According to DFT (PBE), CuAu-ordered Ga2AsSb [P-4m2] has an energy of formation of -0.23 eV per atom.
According to r2SCAN meta-GGA, trigonal Cd1 Pb1 Te2 [P3m1] (remark: doubtful: it includes the strain energy of another functional's geometry) has an energy of formation of -0.39 eV per atom.
According to DFT (PBEsol), tetragonal Al1 O6 Sr2 Ta1 [P4/mmm] has an energy of formation of -3.15 eV per atom.
At the DFT-LDA level, rhombohedral In2 S1 Se1 [R3m] shows an energy of formation of -0.59 eV per atom.
According to PBE+D3(BJ), trigonal As1 Ga1 In2 P2 [P3m1] has an energy of formation of -0.23 eV per atom.
According to r2SCAN+rVV10+SOC, HgBeS2 [P-6m2] (remark: doubtful: it includes the strain energy of another functional's geometry) has an energy of formation of -0.46 eV per atom.
At the rev-vdW-DF2 level, monoclinic Ge8 S3 Se4 Te1 [Pm] shows an energy of formation of -0.27 eV per atom.
At the LAK level, monoclinic Ge9 Si7 [Cm] (remark: doubtful: it includes the strain energy of another functional's geometry) shows an energy of formation of 0.04 eV per atom.
According to DFT (PBE), TaIrO4 [P21/c] (remark: doubtful: it includes the strain energy of another functional's geometry) has an energy of formation of -1.70 eV per atom.
At the DFT (PBE) level, rhombohedral Al4 Ni3 Pt1 [R3] shows an energy of formation of -0.74 eV per atom.
At the SCAN level, orthorhombic Ta1 Ti1 W6 [Pmmm] (remark: doubtful: it includes the strain energy of another functional's geometry) shows an energy of formation of -0.07 eV per atom.
At the PET-MAD-S 1.6 (machine-learned potential) level, Ag2Ga3Al3 [P-4m2] shows an energy of formation of 0.06 eV per atom.